{"compound": "TiSiC2", "space_group": "#156", "system": "-2% axial strain in the [0001] direction", "method": "PBEsol", "mean transverse strain ε_trans [%]": 0.575}
{"compound": "Co2LaB2", "space_group": "#139", "system": "+3% axial strain in the [001] direction", "method": "PBEsol", "mean transverse strain ε_trans [%]": -0.620}
{"compound": "shandite-type Sn2Ni3S2", "system": "-1.2% axial strain in the [0001] direction", "method": "PBEsol", "mean transverse strain ε_trans [%]": 0.432}
{"compound": "GaBPSb", "space_group": "P3m1", "system": "-3% uniaxial strain along [0001]", "method": "PBEsol", "remark": "doubtful", "mean transverse strain ε_trans [%]": 0.432}
{"compound": "alpha-LiAlO2", "space_group": "R-3m", "system": "-4.5% uniaxial strain along [0001]", "method": "PBEsol", "mean transverse strain ε_trans [%]": 0.386}
{"compound": "Ruddlesden-Popper SnBa2O4", "system": "+1.6% axial strain in the [001] direction", "method": "PBEsol", "mean transverse strain ε_trans [%]": -0.445}
{"compound": "D022 VAl3", "space_group": "I4/mmm", "system": "-2.4% uniaxial strain along [110]", "method": "PBEsol", "mean transverse strain ε_trans [%]": 0.272}
{"compound": "ScLiS2", "space_group": "#166", "system": "+0.75% axial strain in the [1-100] direction", "method": "PBEsol", "mean transverse strain ε_trans [%]": -0.162}